DFT results

NaAlP2Se6, As substituting for P (AsP) in a sheet, 7.14% As | MS0 | ionization potential: 6.5 eV
orthorhombic ordered MoS1.5Se0.5 (Pmc2_1, no. 26), 2D sheet, 4 layers | r²SCAN+D3(BJ)-ATM (remark: doubtful) | ionization potential: 5.9 eV
trigonal SrPb2Te3 (P-3m1, no. 164), (11-20) slab, 6.9 Å film | HSE06 | ionization potential: 4.5 eV
tetragonal B3N2P (I-4m2, no. 119), (100) slab, 8.3 Å film | TASK | ionization potential: 4.4 eV